At the PBEsol level, Pd (Fm-3m) (-3% biaxial strain in the (110) plane) shows a density of 12.40 g/cm³, a mean distance to the nearest neighbour of 2.657 Å, a shortest distance from Pd to its first shell of neighbours of 2.657 Å, a longest distance from Pd to its first shell of neighbours of 2.854 Å and a strain normal to the (110) plane of 4.216 %. When unstrained Pd (Fm-3m) is measured, the density is 12 g/cm³ (near STP).

At the PBEsol level, Ru2IrAg (Pmm2, no. 25) shows a longest distance from Ru to its first shell of neighbours of 2.947 Å.

At the SevenNet-l3i5 (machine-learned potential) level, RuCoSi4 (R-3m, no. 166) (at 4 gigapascals) shows a volume of 13.4 Å³ per atom.

At the PBEsol level, ScTiCu2 (Pmm2) shows a magnetic moment of 0.09 μB per atom.